formula & symmetry & method & remark & shear modulus (Hill average) [GPa] & Young's modulus (Hill average) [GPa] & elastic constant C11 [GPa] & elastic constant C12 [GPa] & elastic constant C13 [GPa] & elastic constant C33 [GPa] \\
\hline
niobium phosphide (NbP) & P6$_{3}$/mmc, hexagonal & PET-OMAD-S (machine-learned potential) & doubtful: it relaxed to a cell whose proportions differ from the given one's by over 8% & 44.71 & 123.0 & 211.4 & 117.9 & 159.3 & 199.8 \\